## cubic SrCaAuSn [F-43m]
r2SCAN results
theoretical band gap with spin-orbit coupling: 0.00 eV

## hexagonal Y2Pt7Al12 [P-6]
r2SCAN results
theoretical band gap with spin-orbit coupling: 0.00 eV

## La12Pd5Sn [Immm]
r2SCAN results
theoretical band gap with spin-orbit coupling: 0.00 eV

## rhombohedral SrIrZnSn [R3m]
r2SCAN results
theoretical band gap with spin-orbit coupling: 0.00 eV

## monoclinic Ca3La2YTe6 [C2/m]
r2SCAN+rVV10 results
theoretical band gap with spin-orbit coupling: 0.00 eV

## Hf5CuSn3 [P63/mcm]
r2SCAN results
theoretical band gap with spin-orbit coupling: 0.00 eV

## monoclinic YAu11In [C2/m]
r2SCAN results
theoretical band gap with spin-orbit coupling: 0.00 eV

## tetragonal La8Ge5Sb [I-4]
r2SCAN results
theoretical band gap with spin-orbit coupling: 0.00 eV

## RhPt3Cu2 [P4/mmm]
r2SCAN results
theoretical band gap with spin-orbit coupling: 0.00 eV

## rhombohedral SrTiSb2 [R-3m]
r2SCAN+rVV10 results
theoretical band gap with spin-orbit coupling: 0.00 eV

## orthorhombic SrRu2Sn3 [Cmcm]
r2SCAN results
theoretical band gap with spin-orbit coupling: 0.00 eV

## rhombohedral AgBi2PtO6 [R3]
r2SCAN results
theoretical band gap with spin-orbit coupling: 0.00 eV

## hexagonal Mg14CuSn [P-6m2]
r2SCAN results
theoretical band gap with spin-orbit coupling: 0.00 eV

## trigonal Ba3Mn2PuO9 [P-3m1]
r2SCAN+U results
theoretical band gap with spin-orbit coupling: 0.00 eV

## orthorhombic HfSb [Cmcm]
r2SCAN results
theoretical band gap with spin-orbit coupling: 0.00 eV

## Ta2Nb5Mo [I4/mmm]
r2SCAN results
theoretical band gap with spin-orbit coupling: 0.00 eV

## Pu3SnH [Pm-3m]
r2SCAN results
theoretical band gap with spin-orbit coupling: 0.00 eV

## TaVRu2 [P4/mmm]
r2SCAN results
theoretical band gap with spin-orbit coupling: 0.00 eV

## BaRhIrAs2 [I-4m2]
r2SCAN results
theoretical band gap with spin-orbit coupling: 0.00 eV

## tetragonal La4PTe3 [I4/mmm]
r2SCAN+rVV10 results
theoretical band gap with spin-orbit coupling: 0.00 eV

## tetragonal MgAu2 [I4/mmm]
r2SCAN results
theoretical band gap with spin-orbit coupling: 0.00 eV

## YPtGe [Imm2]
r2SCAN results
theoretical band gap with spin-orbit coupling: 0.00 eV

## cubic Ba2IrPtZn6 [Fm-3m]
r2SCAN results
theoretical band gap with spin-orbit coupling: 0.00 eV

## La2Pt4Ga3As [P-4m2]
r2SCAN results
theoretical band gap with spin-orbit coupling: 0.00 eV

## Li4Np3VSe8 [R-3m]
r2SCAN results
theoretical band gap with spin-orbit coupling: 0.00 eV

## tetragonal Sr2AuZn4Ga3 [P-4m2]
r2SCAN results
theoretical band gap with spin-orbit coupling: 0.00 eV

## monoclinic trizinc diantimonide (Zn3Sb2) [C2/m]
HSE06 results
theoretical band gap with spin-orbit coupling: 0.00 eV

## rhombohedral Mg2MnIrO6 [R3]
r2SCAN+U results
theoretical band gap with spin-orbit coupling: 0.00 eV

## monoclinic Ta2Nb5Mo4 [C2/m]
r2SCAN results
theoretical band gap with spin-orbit coupling: 0.00 eV

## Sr2Ir2Ge [C2/c]
r2SCAN results
theoretical band gap with spin-orbit coupling: 0.00 eV

## tetragonal SrMg2PtIn [I4mm]
r2SCAN results
theoretical band gap with spin-orbit coupling: 0.00 eV

## full-Heusler Fe2TiSb
r2SCAN results
theoretical band gap with spin-orbit coupling: 0.00 eV